DFT results

Within DFT-PBEsol, Mn₃Ge (space group #223) (under uniaxial strain of -2% in the [001] direction) is found to have an average DOS within approximately ±0.2 eV of the Fermi level of 1.397 states/eV per atom, a spin polarization near the Fermi level of 39.39 %, a maximum site-projected spin moment of 0.770 Bohr magnetons, an energy relative to the unstrained structure of 4.101 meV atom⁻¹ and a σ (uniaxial, tension positive) of -6.003 GPa. In experiments on unstrained Mn3Ge (D0_19, P63/mmc), the ordered moment is 2.4 μB (for Mn, 77 K, composition Mn3.4Ge).

Pb2BiNbO6 (space group P4/mmm) was studied in AM05, where its average DOS within approximately ±0.2 eV of the Fermi level equals 0.189 states/eV per atom.

NiAgCu2 (space group P2) was studied in DFT-PBEsol, where its average DOS within approximately ±0.2 eV of the Fermi level equals 0.521 states/eV per atom.

Within DFT (r2SCAN), W₂Zr₂C₃ (space group #160) ((0001) in-plane biaxial strain of -0.5%) is found to have an average DOS within approximately ±0.2 eV of the Fermi level of 0.402 states/eV per atom, an energy relative to the unstrained structure of 0.893 meV atom⁻¹ and a mean biaxial stress (tension positive) of -2.377 GPa.